- HfAs2 (hafnium arsenide) in #62: r2SCAN+rVV10 theoretical band gap 0.00 eV
- Na2Ni3P2O10H2 in #12: r2SCAN+U bulk modulus K 96 GPa